{"formula": "missing O atom near the interface of a SiO2 film on Si(111)", "case": "within a-SiO2, 2.5 Å beyond interface 2, first shell of 2 Si", "xc": "TASK", "remark": "one site in one model; a metastable level in HSE06; the carrier is trapped on other atoms nearby; its rebonding leaves an atom further out short of a bond; the defect moves or rebonds away from this site; the same calculation in HSE06 missed its lab check", "Fermi energy relative to the Si VBM at which charge states +2 and +1 are equally stable [eV]": 0.12}